Computed values

Compound; System; Method; Mo 3d5/2 BE (vs. E_F, one-point calibration to experiment) [eV]; ΔBE(Mo 3d5/2) vs. the substrate peak [eV]; Initial-state Mo 3d5/2 chemical shift referenced to the substrate signal [eV]; Final-state contribution to the Mo 3d5/2 core-level shift relative to the substrate peak [eV]
Mo(110)-(2×1) with 0.5 ML of O in threefold hollow sites; "surface Mo atom (bonded to O and 10 Mo, and to O of the adsorbate; 1.1 Å below the adsorbate-free surface's top heavy atom; one of 2 alike) beside intact adsorbed OH, coverage 0.89 per nm²"; r²SCAN ΔSCF on r²SCAN+rVV10 geometries; 228.14; 0.25; 0.39; -0.14